Calculations on the abstraction reaction RhCl(PF3)2 + CH3 → Rh(PF3)2 + CH3Cl in the gas phase with PBE0-D3(BJ)//ωB97X-D3(BJ) (remark: the same calculation in ωB97M-V missed its lab check on transition metals' reaction enthalpies) yield a heat of reaction ΔH at 298 K of 2.5 kJ/mol.